Computed values

LaPdGa3 [Cmcm] / DFT (r2SCAN) / interband ε2 (0.5 eV): 53 / interband ε2 (0.75 eV): 47 / interband ε2 (1 eV): 31 / interband ε2 (1.25 eV): 24 / interband ε2 (1.5 eV): 22 / interband ε2 (2 eV): 18
CoSc3La [#221] / DFT (r2SCAN) / interband ε2 (0.5 eV): 63 / interband ε2 (0.75 eV): 41 / interband ε2 (1 eV): 26 / interband ε2 (1.25 eV): 15 / interband ε2 (1.5 eV): 17 / interband ε2 (2 eV): 22
AlVAsO [#129] / DFT (r2SCAN) / interband ε2 (0.5 eV): 8.6 / interband ε2 (0.75 eV): 7.6 / interband ε2 (1 eV): 7.6 / interband ε2 (1.25 eV): 7.5 / interband ε2 (1.5 eV): 7.9 / interband ε2 (2 eV): 15
AgBaSi [#198] / DFT (r2SCAN) / interband ε2 (0.5 eV): 62 / interband ε2 (0.75 eV): 38 / interband ε2 (1 eV): 6.3 / interband ε2 (1.25 eV): 6.0 / interband ε2 (1.5 eV): 14 / interband ε2 (2 eV): 16
MnFe2Sb [#225] / DFT (r2SCAN) / interband ε2 (3 eV): 12 / interband ε2 (5 eV): 9.2
Sc2Ti3Si4 [P21/c] / DFT (r2SCAN) / interband ε2 (0.5 eV): 75 / interband ε2 (0.75 eV): 41 / interband ε2 (1 eV): 25 / interband ε2 (1.25 eV): 20 / interband ε2 (1.5 eV): 19 / interband ε2 (2 eV): 16
IrSc3Ge3 [#63] / DFT (r2SCAN) / interband ε2 (0.5 eV): 51 / interband ε2 (0.75 eV): 28 / interband ε2 (1 eV): 22 / interband ε2 (1.25 eV): 26 / interband ε2 (1.5 eV): 22 / interband ε2 (2 eV): 15
CoMn3 [#123] / DFT (r2SCAN) / interband ε2 (0.5 eV): 19 / interband ε2 (0.75 eV): 26 / interband ε2 (1 eV): 17 / interband ε2 (1.25 eV): 16 / interband ε2 (1.5 eV): 21 / interband ε2 (2 eV): 20
In2Pt2Mg [#59] / DFT (r2SCAN) / interband ε2 (0.5 eV): 71 / interband ε2 (0.75 eV): 44 / interband ε2 (1 eV): 25 / interband ε2 (1.25 eV): 14 / interband ε2 (1.5 eV): 11 / interband ε2 (2 eV): 8.4
GaRhSc2 [#123] / DFT (r2SCAN) / interband ε2 (3 eV): 12 / interband ε2 (5 eV): 11
AlZn [#166] / DFT (r2SCAN) / interband ε2 (0.5 eV): 34 / interband ε2 (0.75 eV): 35 / interband ε2 (1 eV): 45 / interband ε2 (1.25 eV): 23 / interband ε2 (1.5 eV): 17 / interband ε2 (2 eV): 31
NiPSe4 [#12] / r2SCAN+rVV10 / interband ε2 (0.5 eV): 22 / interband ε2 (0.75 eV): 15 / interband ε2 (1 eV): 12 / interband ε2 (1.25 eV): 14 / interband ε2 (1.5 eV): 15 / interband ε2 (2 eV): 12
AlRu3La3 [#63] / DFT (r2SCAN) / interband ε2 (0.5 eV): 48 / interband ε2 (0.75 eV): 42 / interband ε2 (1 eV): 45 / interband ε2 (1.25 eV): 37 / interband ε2 (1.5 eV): 31 / interband ε2 (2 eV): 28
In6Ag4Ca [#121] / DFT (r2SCAN) / interband ε2 (0.5 eV): 96 / interband ε2 (0.75 eV): 57 / interband ε2 (1 eV): 59 / interband ε2 (1.25 eV): 45 / interband ε2 (1.5 eV): 36 / interband ε2 (2 eV): 20
Zr3NbRh2 [P4/mmm] / DFT (r2SCAN) / interband ε2 (3 eV): 14 / interband ε2 (5 eV): 14
Pd3RhLa2Sb4 [#115] / DFT (r2SCAN) / interband ε2 (0.5 eV): 58 / interband ε2 (0.75 eV): 45 / interband ε2 (1 eV): 26 / interband ε2 (1.25 eV): 18 / interband ε2 (1.5 eV): 15 / interband ε2 (2 eV): 16
YHfGa6 [P4/mmm] / DFT (r2SCAN) / interband ε2 (0.5 eV): 142 / interband ε2 (0.75 eV): 63 / interband ε2 (1 eV): 32 / interband ε2 (1.25 eV): 21 / interband ε2 (1.5 eV): 20 / interband ε2 (2 eV): 29
Sn3SrBa [#63] / DFT (r2SCAN) / interband ε2 (0.5 eV): 16 / interband ε2 (0.75 eV): 20 / interband ε2 (1 eV): 20 / interband ε2 (1.25 eV): 17 / interband ε2 (1.5 eV): 22 / interband ε2 (2 eV): 11
MnTi2Hf [#71] / DFT (r2SCAN) / interband ε2 (0.5 eV): 36 / interband ε2 (0.75 eV): 34 / interband ε2 (1 eV): 31 / interband ε2 (1.25 eV): 27 / interband ε2 (1.5 eV): 25 / interband ε2 (2 eV): 30
Bi5Au3Sb [#157] / r2SCAN+rVV10 / interband ε2 (0.5 eV): 70 / interband ε2 (0.75 eV): 80 / interband ε2 (1 eV): 81 / interband ε2 (1.25 eV): 63 / interband ε2 (1.5 eV): 36 / interband ε2 (2 eV): 22
Ga4Rh4Ba3 [#217] / DFT (r2SCAN) / interband ε2 (0.5 eV): 68 / interband ε2 (0.75 eV): 44 / interband ε2 (1 eV): 16 / interband ε2 (1.25 eV): 20 / interband ε2 (1.5 eV): 23 / interband ε2 (2 eV): 11
AlCaGe [#187] / DFT (r2SCAN) / interband ε2 (3 eV): 17 / interband ε2 (5 eV): 6.8
TiRh [Cmmm] / DFT (r2SCAN) / interband ε2 (3 eV): 21 / interband ε2 (5 eV): 12
EuZn13 [Fm-3c] / DFT (r2SCAN) / interband ε2 (0.5 eV): 57 / interband ε2 (0.75 eV): 46 / interband ε2 (1 eV): 52 / interband ε2 (1.25 eV): 59 / interband ε2 (1.5 eV): 46 / interband ε2 (2 eV): 41
SnGa2Au2 [#194] / DFT (r2SCAN) / interband ε2 (3 eV): 10 / interband ε2 (5 eV): 4.4
Ca2Au6Si3 [P-62m] / DFT (r2SCAN) / interband ε2 (0.5 eV): 47 / interband ε2 (0.75 eV): 41 / interband ε2 (1 eV): 39 / interband ε2 (1.25 eV): 28 / interband ε2 (1.5 eV): 20 / interband ε2 (2 eV): 19
ordered ScHf1.5Ti0.5N3 [#12] / DFT (r2SCAN) / interband ε2 (3 eV): 2.0 / interband ε2 (5 eV): 5.4
NiZrBN [#129] / DFT (r2SCAN) / interband ε2 (3 eV): 9.3 / interband ε2 (5 eV): 8.2
Ga2ZnSr3 [#65] / DFT (r2SCAN) / interband ε2 (0.5 eV): 56 / interband ε2 (0.75 eV): 24 / interband ε2 (1 eV): 18 / interband ε2 (1.25 eV): 17 / interband ε2 (1.5 eV): 17 / interband ε2 (2 eV): 11
CuPt9Ti2 [#123] / DFT (r2SCAN) / interband ε2 (0.5 eV): 33 / interband ε2 (0.75 eV): 37 / interband ε2 (1 eV): 44 / interband ε2 (1.25 eV): 50 / interband ε2 (1.5 eV): 43 / interband ε2 (2 eV): 41
W2ScYC3 [#8] / DFT (r2SCAN) / interband ε2 (3 eV): 10 / interband ε2 (5 eV): 8.5
In2SrGeSi [#156] / DFT (r2SCAN) / interband ε2 (3 eV): 23 / interband ε2 (5 eV): 8.7